Simulation summary

B2GP-PLYP-D3(BJ)//ωB97X-D3(BJ) run on gas-phase dissociative electron attachment e⁻ + TaO(OMe)2 → Ta(OMe)2 + O⁻ (remark: not checked against measurements; a ground state's spin is unsure) finished: E_th (thermochemical, 0 K) = 6.42 eV
ωB97M-V//ωB97X-D3(BJ) run on the gas-phase ion-pair formation e⁻ + SnHI2 → SnHI⁺ + I⁻ + e⁻ (remark: not checked against measurements) finished: E_th (thermochemical, 0 K) = 7.06 eV
B2GP-PLYP-D3(BJ)//ωB97X-D3(BJ) run on dissociative electron attachment to gas-phase CBrI2 yielding Br⁻ and CI2 (remark: not checked against measurements) finished: E_th (thermochemical, 0 K) = -0.72 eV
ωB97M-V//ωB97X-D3(BJ) run on the gas-phase ion-pair formation e⁻ + CrO2F → CrOF⁺ + O⁻ + e⁻ (remark: not checked against measurements; unsure, as CCSD(T) disagrees) finished: E_th (thermochemical, 0 K) = 12.16 eV
B2GP-PLYP-D3(BJ)//ωB97X-D3(BJ) run on O⁻ + WCl3⁺ ion-pair channel of gas-phase WOCl3 under electron impact (remark: not checked against measurements; a ground state's spin is unsure) finished: E_th (thermochemical, 0 K) = 14.03 eV
B2GP-PLYP-D3(BJ)//ωB97X-D3(BJ) run on gas-phase dissociative ionization e⁻ + Hf(MeCp)2(OMe) → Hf(MeCp)2 + OCH3⁺ (rearranged) + 2 e⁻ (remark: not checked against measurements; a ground state's spin is unsure) finished: E_th (thermochemical, 0 K) = 12.38 eV
B2GP-PLYP-D3(BJ)//ωB97X-D3(BJ) run on gas-phase dissociative electron attachment e⁻ + In(MeCp)Me2 → InMe2 + MeCp⁻ (remark: not checked against measurements) finished: E_th (thermochemical, 0 K) = 0.97 eV
ωB97M-V//ωB97X-D3(BJ) run on the gas-phase ion-pair formation e⁻ + Ir(EtCp)(CO) → Ir(CO)⁺ + EtCp⁻ + e⁻ (remark: not checked against measurements; a ground state's spin is unsure) finished: E_th (thermochemical, 0 K) = 9.95 eV
ωB97M-V//ωB97X-D3(BJ) run on gas-phase ion-pair formation e⁻ + GeCl3(NMe2) → GeCl3⁻ + NMe2⁺ + e⁻ (remark: not checked against measurements; a ground state's spin is unsure; the ion is taken intact, though it has a lower isomer) finished: E_th (thermochemical, 0 K) = 7.99 eV
ωB97M-V//ωB97X-D3(BJ) run on dissociative attachment process e + POF3 → F + POF2⁻ in the gas phase (remark: not checked against measurements) finished: E_th (thermochemical, 0 K) = 2.69 eV
B2GP-PLYP-D3(BJ)//ωB97X-D3(BJ) run on dissociative electron attachment to gas-phase CFBr yielding Br⁻ and CF (remark: not checked against measurements) finished: E_th (thermochemical, 0 K) = -0.66 eV
ωB97M-V//ωB97X-D3(BJ) run on gas-phase ion-pair formation e⁻ + Ru(allyl)Br → RuBr⁻ + allyl⁺ + e⁻ (remark: not checked against measurements) finished: E_th (thermochemical, 0 K) = 9.62 eV